First-principles data

2H-tungsten disulfide (P6_3/mmc), carbon dopant on a sulfur site
functional: r²SCAN
E(0/-1) - E_VBM: 0.34 eV
E(-1/-2) - E_VBM: 1.13 eV

trigonal SrMnSeO6 (P312), (0001) surface, terminated by a half-occupied layer of Sr, with 3 O beneath
functional: r2SCAN+U
outward relaxation of surface Sr atoms relative to the slab center: -0.44 Å

rhombohedral Al3O3N (R-3m), hydrogen interstitial defect, growth conditions most conducive to defect formation
functional: r2SCAN with HSE06 band edges
ΔEf(q = +1) with the Fermi energy at the VBM: -1.09 eV
ΔEf(q = -1) with the Fermi energy at the VBM: 5.99 eV

rhombohedral MgZnTeSe (R3m), lithium dopant on a magnesium site, growth conditions most conducive to defect formation
functional: r2SCAN+rVV10 with HSE06 band edges
ΔEf(q = 0) with the Fermi energy at the VBM: 0.88 eV
ΔEf(q = -1) with the Fermi energy at the VBM: 0.99 eV

zinc selenide, phosphorus hopping between interstitial positions, singly negative
functional: r²SCAN
remark: this method missed its lab check
migration energy Em for 3D transport: 0.78 eV

eitelite Na2Mg(CO3)2, (01-15) surface, O-terminated, with O and O beneath, from the bulk band edges
functional: r²SCAN
CBM depth below vacuum: 1.12 eV

aluminum nitride, hafnium hopping between interstitial positions, net charge +4
functional: HSE
remark: In r2SCAN a form with the displaced host atom further from the guest, or the host further rearranged, lies up to 0.6 eV below the lowest compact form; this method missed its lab check
activation energy for migration in the (0 0 1) plane: 1.79 eV

orthorhombic Ag2CdGeS4 (Pna2_1), (210) surface, Ag-terminated, with AgS beneath, from the bulk band edges
functional: r²SCAN
ionisation energy: 5.87 eV

monoclinic BaCaFeF7 (barium calcium iron fluoride) (P2/c), (001) surface, terminated by 3 F, with Ba beneath
functional: r2SCAN+U
direction-averaged surface stress (tensile positive): 0.7 N/m

D03 Fe3Co (Fm-3m), dilute solid solution of platinum
functional: r²SCAN
remark: it replaces Co
heat of solution ΔH_sol at the solubility limit: 0.03 eV
volume change: 6.6 Å³ per solute atom
impurity magnetic moment: 0.6 Bohr magnetons

triclinic InGa7O12 (indium gallium oxide) (P-1), nitrogen dopant on an oxygen site, 2i site at (0.46, 0.19, 0.97)
functional: r2SCAN with HSE06 band edges
zero-phonon line (ZPL) for electron capture at q = 0: 2.18 eV
E_rel (e⁻ capture at q = 0): 1.09 eV
average phonon energy for electron capture in charge state 0: 58 meV
lower bound on the Huang–Rhys factor S for electron capture in charge state 0: 18.8
classical electron capture barrier for charge state 0: 0.27 eV
vertical emission energy for radiative electron capture by the 0 state: 1.08 eV

tetragonal CoVSe2 (cobalt vanadium selenide) (P-4m2)
functional: r2SCAN+rVV10
Co magnetic moment: 1.73 Bohr magnetons
V magnetic moment: -1.55 Bohr magnetons
Se magnetic moment: 0.08 Bohr magnetons